Relaxed structures from a DFT study of atomic H adsorbed on Si-terminated NbSi2(10-12) precovered with 13.7 Si per nm²

They can include metastable forms and reference structures, such as a clean host or a free molecule. Learned potentials proposed many of the starting structures, and made any amorphous part.

A slab (HNb27Si81), relaxed in rev-vdW-DF2 with the first 45 atoms held:
109
Lattice="14.3393 0 0 -4.658 10.7008 0 0 0 25" pbc="T T F"
Si 10.837 1.617 6
Si 6.56 2.243 6.037
Si -0.275 5.184 6
Si 9.787 5.81 6.037
Si 2.952 8.751 6
Si -1.325 9.377 6.037
Si 13.782 0.504 6.487
Si 2.67 4.071 6.487
Si 5.897 7.638 6.487
Nb 8.364 0.541 6.881
Si 4.105 1.081 6.863
Nb 11.592 4.108 6.881
Si 7.332 4.648 6.863
Nb 0.479 7.674 6.881
Si 10.559 8.215 6.863
Nb 0.284 2.986 7.313
Nb 3.511 6.553 7.313
Nb 6.738 10.12 7.313
Nb 1.702 0.082 7.744
Nb 4.929 3.648 7.744
Nb 8.156 7.215 7.744
Si 9.119 3.031 7.763
Si -1.993 6.598 7.763
Si 1.234 10.165 7.763
Si 12.238 1.901 8.138
Si 1.126 5.468 8.138
Si 4.353 9.035 8.138
Si 6.803 2.023 8.588
Si 2.526 2.649 8.626
Si 10.03 5.59 8.588
Si 5.753 6.216 8.626
Si -1.082 9.157 8.588
Si 8.981 9.783 8.626
Si 9.748 0.911 9.076
Si -1.364 4.478 9.076
Si 1.863 8.045 9.076
Nb 4.331 0.947 9.47
Si 0.071 1.487 9.451
Nb 7.558 4.514 9.47
Si 3.298 5.054 9.451
Nb 10.785 8.081 9.47
Si 6.525 8.621 9.451
Nb 10.589 3.393 9.901
Nb -0.523 6.96 9.901
Nb 2.704 10.526 9.901
Nb 12.004 0.479 10.318
Si 5.081 3.427 10.308
Nb 0.889 4.068 10.344
Si 8.324 7.015 10.331
Nb 4.115 7.635 10.325
Si -2.805 10.549 10.316
Si 8.214 2.271 10.703
Si 11.465 5.838 10.706
Si 0.314 9.425 10.7
Si 12.857 3.043 11.094
Si 5.941 5.979 11.145
Si 2.794 2.441 11.172
Si 1.728 6.642 11.162
Si 9.243 9.544 11.174
Si 4.933 10.171 11.196
Si 9.004 4.887 11.607
Si -2.134 8.406 11.647
Si 5.752 1.336 11.673
Nb 0.324 1.322 12.129
Si 10.428 1.88 12.136
Nb 3.537 4.961 12.067
Si -0.744 5.504 12.119
Si 2.489 9.045 12.109
Nb 6.745 8.502 12.18
Nb 3.333 0.233 12.42
Nb 6.581 3.788 12.401
Nb 9.77 7.338 12.511
Si 12.245 0.227 12.897
Si 1.248 3.769 12.877
Si 4.22 7.493 12.924
Nb 0.08 8.031 12.916
Nb 8.003 0.847 12.966
Nb 11.199 4.44 12.952
Si 7.463 6.152 13.093
Si 4.281 2.691 13.255
Si 12.843 2.597 13.447
Si -3.535 9.656 13.352
Si 8.845 3.294 13.533
Si 0.999 10.434 13.565
Si 1.694 6.023 13.668
Si -2.223 6.804 13.751
Si 5.436 10.279 13.895
Si 8.479 8.662 14.386
Si 1.539 1.942 14.481
Si 4.348 5.622 14.53
Si 5.976 7.714 14.623
Si -1.521 9.762 14.744
Si 13.984 0.289 14.756
Si 6.747 4.755 14.932
Si 3.771 1.35 15.207
Si 8.752 6.265 15.188
Si 1.441 7.861 15.202
Si 3.272 9.475 15.202
Si 0.767 4.187 15.266
Si 12.584 3.989 15.377
Si 6.663 0.731 15.548
Si 8.741 1.911 15.5
Si 9.993 4.19 15.507
Si -0.992 7.668 15.637
Si 10.579 0.517 16.046
Si 2.445 5.816 16.134
Si 12.64 1.683 16.189
Si 5.168 8.99 16.542
H 13.313 1.672 17.536

A slab (HNb27Si81), relaxed in rev-vdW-DF2 with the first 45 atoms held:
109
Lattice="14.3393 0 0 -4.658 10.7008 0 0 0 25" pbc="T T F"
Si 10.837 1.617 6
Si 6.56 2.243 6.037
Si -0.275 5.184 6
Si 9.787 5.81 6.037
Si 2.952 8.751 6
Si -1.325 9.377 6.037
Si 13.782 0.504 6.487
Si 2.67 4.071 6.487
Si 5.897 7.638 6.487
Nb 8.364 0.541 6.881
Si 4.105 1.081 6.863
Nb 11.592 4.108 6.881
Si 7.332 4.648 6.863
Nb 0.479 7.674 6.881
Si 10.559 8.215 6.863
Nb 0.284 2.986 7.313
Nb 3.511 6.553 7.313
Nb 6.738 10.12 7.313
Nb 1.702 0.082 7.744
Nb 4.929 3.648 7.744
Nb 8.156 7.215 7.744
Si 9.119 3.031 7.763
Si -1.993 6.598 7.763
Si 1.234 10.165 7.763
Si 12.238 1.901 8.138
Si 1.126 5.468 8.138
Si 4.353 9.035 8.138
Si 6.803 2.023 8.588
Si 2.526 2.649 8.626
Si 10.03 5.59 8.588
Si 5.753 6.216 8.626
Si -1.082 9.157 8.588
Si 8.981 9.783 8.626
Si 9.748 0.911 9.076
Si -1.364 4.478 9.076
Si 1.863 8.045 9.076
Nb 4.331 0.947 9.47
Si 0.071 1.487 9.451
Nb 7.558 4.514 9.47
Si 3.298 5.054 9.451
Nb 10.785 8.081 9.47
Si 6.525 8.621 9.451
Nb 10.589 3.393 9.901
Nb -0.523 6.96 9.901
Nb 2.704 10.526 9.901
Nb 12 0.48 10.322
Si 5.085 3.429 10.31
Si 8.326 7.009 10.327
Nb 4.115 7.637 10.337
Si -2.806 10.551 10.318
Nb 0.891 4.065 10.368
Si 8.216 2.275 10.7
Si 11.456 5.84 10.7
Si 0.313 9.426 10.698
Si 5.944 5.973 11.145
Si 1.733 6.643 11.11
Si 2.801 2.436 11.162
Si 12.858 3.054 11.156
Si 9.242 9.544 11.173
Si 4.932 10.164 11.187
Si 9.01 4.882 11.611
Si 5.754 1.336 11.666
Si -2.147 8.414 11.653
Nb 0.312 1.32 12.126
Si 10.418 1.896 12.109
Nb 3.545 4.954 12.072
Si -0.755 5.506 12.108
Si 2.479 9.048 12.093
Nb 6.743 8.483 12.162
Nb 3.328 0.237 12.428
Nb 6.59 3.785 12.407
Nb 9.769 7.338 12.508
Si 12.232 0.188 12.891
Si 1.283 3.71 12.93
Nb 11.213 4.427 12.93
Nb 0.071 8.043 12.917
Nb 7.997 0.855 12.96
Si 4.192 7.468 12.953
Si 7.481 6.147 13.093
Si 4.29 2.683 13.258
Si -3.55 9.669 13.374
Si 8.865 3.294 13.537
Si 1.612 6.043 13.464
Si 12.782 2.494 13.57
Si 0.994 10.443 13.561
Si -2.239 6.789 13.745
Si 5.358 10.148 13.821
Si 8.485 8.68 14.376
Si 1.58 1.868 14.483
Si 4.46 5.55 14.517
Si 6.006 7.663 14.611
Si 13.959 0.332 14.786
Si -1.523 9.74 14.754
Si 6.802 4.74 14.954
Si 3.822 1.317 15.21
Si 8.814 6.273 15.174
Si 1.497 7.798 15.172
Si 3.273 9.487 15.18
Si 0.787 4.11 15.289
Si -1.733 4.008 15.399
Si 6.697 0.754 15.539
Si 8.795 1.917 15.502
Si 10.057 4.188 15.504
Si -0.97 7.633 15.614
Si 10.76 0.62 15.819
Si 2.494 5.733 15.957
Si 12.805 1.726 16.383
Si 5.285 9.131 16.397
H 2.73 5.757 17.443

A slab (HNb27Si81), relaxed in rev-vdW-DF2 with the first 45 atoms held:
109
Lattice="14.3393 0 0 -4.658 10.7008 0 0 0 25" pbc="T T F"
Si 10.837 1.617 6
Si 6.56 2.243 6.037
Si -0.275 5.184 6
Si 9.787 5.81 6.037
Si 2.952 8.751 6
Si -1.325 9.377 6.037
Si 13.782 0.504 6.487
Si 2.67 4.071 6.487
Si 5.897 7.638 6.487
Nb 8.364 0.541 6.881
Si 4.105 1.081 6.863
Nb 11.592 4.108 6.881
Si 7.332 4.648 6.863
Nb 0.479 7.674 6.881
Si 10.559 8.215 6.863
Nb 0.284 2.986 7.313
Nb 3.511 6.553 7.313
Nb 6.738 10.12 7.313
Nb 1.702 0.082 7.744
Nb 4.929 3.648 7.744
Nb 8.156 7.215 7.744
Si 9.119 3.031 7.763
Si -1.993 6.598 7.763
Si 1.234 10.165 7.763
Si 12.238 1.901 8.138
Si 1.126 5.468 8.138
Si 4.353 9.035 8.138
Si 6.803 2.023 8.588
Si 2.526 2.649 8.626
Si 10.03 5.59 8.588
Si 5.753 6.216 8.626
Si -1.082 9.157 8.588
Si 8.981 9.783 8.626
Si 9.748 0.911 9.076
Si -1.364 4.478 9.076
Si 1.863 8.045 9.076
Nb 4.331 0.947 9.47
Si 0.071 1.487 9.451
Nb 7.558 4.514 9.47
Si 3.298 5.054 9.451
Nb 10.785 8.081 9.47
Si 6.525 8.621 9.451
Nb 10.589 3.393 9.901
Nb -0.523 6.96 9.901
Nb 2.704 10.526 9.901
Nb 11.997 0.481 10.313
Si 5.088 3.436 10.322
Nb 0.883 4.065 10.334
Si 8.303 7.001 10.324
Si -2.8 10.555 10.308
Nb 4.115 7.629 10.361
Si 8.221 2.272 10.708
Si 11.461 5.838 10.704
Si 0.32 9.43 10.698
Si 12.85 3.051 11.148
Si 9.241 9.568 11.138
Si 2.795 2.446 11.166
Si 5.968 5.98 11.2
Si 1.72 6.647 11.17
Si 4.946 10.152 11.184
Si 9.013 4.877 11.594
Si -2.129 8.427 11.643
Si 5.755 1.341 11.672
Nb 0.31 1.327 12.102
Si 10.415 1.892 12.117
Nb 3.494 4.941 12.06
Si -0.75 5.488 12.105
Si 2.487 9.019 12.106
Nb 6.779 8.465 12.166
Nb 3.334 0.246 12.412
Nb 6.601 3.778 12.431
Nb 9.806 7.367 12.448
Si 12.243 0.185 12.872
Si 1.197 3.74 12.859
Nb 11.198 4.448 12.945
Nb 0.072 8.034 12.909
Nb 8.002 0.838 12.953
Si 4.287 7.436 13
Si 7.549 6.137 13.232
Si 4.297 2.717 13.268
Si -3.553 9.71 13.302
Si 12.762 2.486 13.559
Si 8.867 3.291 13.576
Si 0.99 10.43 13.558
Si 1.592 5.972 13.662
Si -2.226 6.773 13.756
Si 5.389 10.154 13.825
Si 8.515 8.687 14.377
Si 1.542 1.938 14.46
Si 4.06 5.502 14.552
Si 13.968 0.36 14.745
Si 6.184 7.647 14.661
Si -1.565 9.779 14.725
Si 6.299 4.788 14.838
Si 9.517 6.347 14.835
Si 3.298 9.367 15.077
Si 3.75 1.358 15.198
Si 1.387 7.832 15.199
Si 0.704 4.146 15.272
Si 8.761 1.793 15.45
Si 12.568 3.975 15.388
Si 6.699 0.617 15.559
Si 10.057 4.138 15.568
Si -1.041 7.695 15.64
Si 10.751 0.559 15.858
H 6.939 4.775 16.198
Si 2.289 5.783 16.18
Si 12.791 1.7 16.367
Si 5.258 9.067 16.389

A slab (HNb27Si81), relaxed in rev-vdW-DF2 with the first 45 atoms held:
109
Lattice="14.3393 0 0 -4.658 10.7008 0 0 0 25" pbc="T T F"
Si 10.837 1.617 6
Si 6.56 2.243 6.037
Si -0.275 5.184 6
Si 9.787 5.81 6.037
Si 2.952 8.751 6
Si -1.325 9.377 6.037
Si 13.782 0.504 6.487
Si 2.67 4.071 6.487
Si 5.897 7.638 6.487
Nb 8.364 0.541 6.881
Si 4.105 1.081 6.863
Nb 11.592 4.108 6.881
Si 7.332 4.648 6.863
Nb 0.479 7.674 6.881
Si 10.559 8.215 6.863
Nb 0.284 2.986 7.313
Nb 3.511 6.553 7.313
Nb 6.738 10.12 7.313
Nb 1.702 0.082 7.744
Nb 4.929 3.648 7.744
Nb 8.156 7.215 7.744
Si 9.119 3.031 7.763
Si -1.993 6.598 7.763
Si 1.234 10.165 7.763
Si 12.238 1.901 8.138
Si 1.126 5.468 8.138
Si 4.353 9.035 8.138
Si 6.803 2.023 8.588
Si 2.526 2.649 8.626
Si 10.03 5.59 8.588
Si 5.753 6.216 8.626
Si -1.082 9.157 8.588
Si 8.981 9.783 8.626
Si 9.748 0.911 9.076
Si -1.364 4.478 9.076
Si 1.863 8.045 9.076
Nb 4.331 0.947 9.47
Si 0.071 1.487 9.451
Nb 7.558 4.514 9.47
Si 3.298 5.054 9.451
Nb 10.785 8.081 9.47
Si 6.525 8.621 9.451
Nb 10.589 3.393 9.901
Nb -0.523 6.96 9.901
Nb 2.704 10.526 9.901
Nb 12 0.481 10.294
Si 5.088 3.43 10.316
Nb 0.889 4.066 10.342
Si 8.319 7.007 10.333
Si -2.806 10.549 10.312
Nb 4.112 7.642 10.358
Si 8.224 2.27 10.706
Si 11.462 5.836 10.709
Si 0.302 9.428 10.697
Si 12.856 3.057 11.139
Si 2.798 2.446 11.169
Si 5.941 5.973 11.151
Si 1.723 6.636 11.168
Si 9.25 9.541 11.155
Si 4.947 10.163 11.18
Si 9.017 4.863 11.606
Si 5.752 1.338 11.669
Si -2.138 8.406 11.655
Nb 0.323 1.326 12.105
Si 10.443 1.869 12.138
Nb 3.529 4.959 12.068
Si -0.748 5.488 12.116
Si 2.449 9.043 12.076
Nb 6.763 8.497 12.2
Nb 3.322 0.235 12.419
Nb 6.586 3.785 12.424
Nb 9.778 7.336 12.505
Si 12.301 0.211 12.825
Si 1.217 3.763 12.878
Nb 11.204 4.414 12.935
Nb 0.078 8.031 12.916
Nb 7.999 0.838 12.98
Si 4.256 7.528 12.982
Si 7.491 6.136 13.07
Si 4.284 2.681 13.26
Si -3.564 9.674 13.353
Si 12.807 2.513 13.552
Si 8.857 3.283 13.572
Si 0.97 10.455 13.576
Si 1.676 5.996 13.679
Si -2.221 6.775 13.745
Si 5.526 10.415 13.777
Si 1.566 1.914 14.444
Si 8.499 8.688 14.389
Si 4.324 5.587 14.51
Si 6.094 7.58 14.667
Si -1.554 9.747 14.737
Si 13.965 0.339 14.782
Si 3.331 9.358 14.941
Si 6.807 4.864 14.99
Si 8.989 6.266 15.048
Si 3.781 1.326 15.205
Si 1.421 7.833 15.212
Si 0.763 4.147 15.291
Si 12.597 3.922 15.434
Si 8.789 1.799 15.488
Si 10.07 4.145 15.547
Si 6.72 0.589 15.585
Si -1.011 7.656 15.631
Si 10.729 0.444 15.989
Si 2.443 5.785 16.146
Si 12.789 1.638 16.433
Si 5.195 9.001 16.361
H 4.905 8.296 17.66
